Computed values

compound	symmetry	system	functional	calculated band-gap energy [eV]
hexagonal SbSeCl	P63mc	-	r²SCAN+D3(BJ)	1.14
Ca3HfZr2N6	C2/m	(100) surface, 7.0 Å film	HSE06	1.77
(110) tetragonal Sc5Ir4In surface	P4/mmm	8.8-Å-thick slab	GGA-PBEsol	0.00
CrMnAl2	-	(110) film, about 10 Å thick, with In for the outermost Al	PBEsol+DMFT	0.00